Calculated properties

The reaction O-H* + HfCl4 → O-HfCl3* + HCl at a full inhibitor layer of butylphosphonic acid (bound by BuPO3H2 + OH* → PC4H10O3* + H2O; 3.3 per nm²) on a-HfO2 with an OH site density of 6.7 sites/nm² (1.19 nm² cell, gas at 10 Pa) was studied in transition-state theory on HSE06-D3(BJ)//r²SCAN+rVV10 (remark: not checked against measurements; one patch of a glass that a learned potential made; the top may be a constrained point on the way into the layer; with estimated vibrations), where its log10 k_fwd (k_fwd in s⁻¹, adsorbed reactant) at 250 °C equals 4.1. The reaction [C2H5O]* + Ru(tmm)(CO)3 → [C2H5O]Ru(tmm)(CO)2* + CO (Ru(tmm)(CO)3 = tricarbonyl(trimethylenemethane)ruthenium) at a full inhibitor layer of ethanol (bound by EtOH → C2H5O* + ½ H2; 6.7 per nm²) on bare (100) face of TiN (1.78 nm² cell, gas at 10 Pa) was studied in transition-state theory on optB88-vdW//r²SCAN+rVV10 (remark: not checked against measurements; from a constrained structure, not a true saddle; its electronic state is in doubt; with estimated vibrations), where its log10 k_fwd (k_fwd in s⁻¹, adsorbed reactant) at 250 °C equals -41.4. The reaction HfCl4 → HfCl3* + Cl* at a full inhibitor layer of aniline (bound by aniline + OH* → C6H6N* + H2O; 4.3 per nm²) on amorphous InGaZnO4 with 6.9 OH per nm² (1.16 nm² cell, gas at 10 Pa) was studied in transition-state theory on HSE06-D3(BJ)//r²SCAN+rVV10 (remark: not checked against measurements; an unconfirmed saddle; one patch of a glass that a learned potential made; the slab has a lower form; with estimated vibrations), where its log10 k_fwd (k_fwd in s⁻¹, adsorbed reactant) at 250 °C equals -5.2. Within transition-state theory on ωB97M-V//r²SCAN+rVV10, the reaction [C2H3O2]* + Hf(NMe2)4 → NMe2* + [C2H3O2]Hf(NMe2)3* (Hf(NMe2)4 = tetrakis(dimethylamido)hafnium) at a full inhibitor layer of acetic acid (bound by AcOH + OH* → C2H3O2* + H2O; 4.5 per nm²), less one molecule per cell, on hydroxylated monoclinic ZrO2(-111), with 4.5 bridging OH per nm² (1.33 nm² cell, gas at 10 Pa) (remark: not checked against measurements; an unconfirmed saddle; with estimated vibrations) is found to have a log10 k_fwd (k_fwd in s⁻¹, adsorbed reactant) at 250 °C of 1.9. Within transition-state theory on optB88-vdW//r²SCAN+rVV10, the reaction SiMe3Cl → SiMe3* + Cl* (SiMe3Cl = chlorotrimethylsilane) on clean Ru(0001) (1.01 nm² cell, gas at 10 Pa) (remark: r2SCAN+rVV10 missed its lab check on sticking probabilities; with estimated vibrations) is found to have a log10 k_fwd (k_fwd in s⁻¹, adsorbed reactant) at 250 °C of 5.9. The reaction RuO4 → RuO4* (in which the surface's Si-N bond parts) at a full inhibitor layer of butylamine (bound by BuNH2 → C4H11N*; 1.7 per nm²) on amorphous Si3N4 with 4.3 NH2 and 4.3 NH per nm² (1.16 nm² cell, gas at 10 Pa) was studied in transition-state theory on optB88-vdW//r²SCAN+rVV10 (remark: not checked against measurements; from a constrained structure, not a true saddle; its edge-sharing tetrahedra may be unusually reactive; one patch of a glass that a learned potential made; the adsorbed precursor is ionized, so this holds only at about one per cell; the slab has a lower form; with estimated vibrations), where its log10 k_fwd (k_fwd in s⁻¹, adsorbed reactant) at 250 °C equals -29.8. Within transition-state theory on rev-vdW-DF2//r²SCAN+rVV10, the reaction O-[C4H12NSi]* + TiCl4 → O-TiCl3* + [C4H12NSi]Cl at a full inhibitor layer of bis(dimethylamino)dimethylsilane (bound by SiMe2(NMe2)2 + H* → SiC4H12N* + C2H7N; 2.1 per nm²) on a-SiO2 with an OH site density of 4.1 sites/nm² (1.45 nm² cell, gas at 10 Pa) (remark: not checked against measurements; one patch of a glass that a learned potential made; the slab has a lower form; with estimated vibrations) is found to have a log10 k_fwd (k_fwd in s⁻¹, adsorbed reactant) at 250 °C of -2.4. Within transition-state theory on rev-vdW-DF2//r²SCAN+rVV10, the reaction [CH3S]* + Hf(NMe2)4 → NMe2* + [CH3S]Hf(NMe2)3 (Hf(NMe2)4 = tetrakis(dimethylamido)hafnium) at a full inhibitor layer of methanethiol (bound by MeSH → CH3S* + ½ H2; 6.1 per nm²) on bare Cu(111) (1.48 nm² cell, gas at 10 Pa) (remark: not checked against measurements; a lower path may exist; an unconfirmed saddle; with estimated vibrations) is found to have a log10 k_fwd (k_fwd in s⁻¹, adsorbed reactant) at 250 °C of -13.6. The reaction O-H* + Mo(MeCp)(CO)2(NO) → O-Mo(CO)2(NO)* + MeCpH (Mo(MeCp)(CO)2(NO) = dicarbonyl(methylcyclopentadienyl)(nitrosyl)molybdenum) at a full inhibitor layer of aniline (bound by aniline + OH* → C6H6N* + H2O; 4.5 per nm²) on amorphous Al2O3 with 7.2 OH per nm² (1.11 nm² cell, gas at 10 Pa) was studied in transition-state theory on ωB97M-V//r²SCAN+rVV10 (remark: not checked against measurements; from a constrained structure, not a true saddle; one patch of a glass that a learned potential made; the slab has a lower form; with estimated vibrations), where its log10 k_fwd (k_fwd in s⁻¹, adsorbed reactant) at 250 °C equals -59.4. Within transition-state theory on rev-vdW-DF2//r²SCAN+rVV10, the reaction MoCp2H2 → C10H11Mo* + H* (by C-H scission; MoCp2H2 = bis(cyclopentadienyl)dihydridomolybdenum) at a full inhibitor layer of acetic acid (bound by AcOH → C2H3O2* + ½ H2; 7.4 per nm²) on clean W(110) (1.48 nm² cell, gas at 10 Pa) (remark: not checked against measurements; from a constrained structure, not a true saddle; with estimated vibrations) is found to have a log10 k_fwd (k_fwd in s⁻¹, adsorbed reactant) at 250 °C of -64.3. Within transition-state theory on rev-vdW-DF2//r²SCAN+rVV10, the reaction MoOF4 → MoOF4* (in which the surface's Si-H bond parts) on Si(100)-(2×1), with one H on each dimer atom (1.18 nm² cell, gas at 10 Pa) (remark: this method missed its lab check on sticking probabilities; a higher saddle may lie on the way; a spin crossing wasn't calculated; an electron probably moves on adsorption; its electronic state is in doubt; the path was followed in a higher electronic state; with estimated vibrations) is found to have a log10 k_fwd (k_fwd in s⁻¹, adsorbed reactant) at 250 °C of 0.6. Within transition-state theory on optB88-vdW//r²SCAN+rVV10, the reaction HfCp2Cl2 → Hf(C5H5)2Cl* + Cl* (HfCp2Cl2 = dichlorobis(cyclopentadienyl)hafnium) on Cu2O(100) with 5.6 bridging OH per 100 Å² (model for the native oxide on copper) (1.43 nm² cell, gas at 10 Pa) (remark: r2SCAN+rVV10 missed its lab check on sticking probabilities; with estimated vibrations) is found to have a log10 k_fwd (k_fwd in s⁻¹, adsorbed reactant) at 250 °C of 10.3.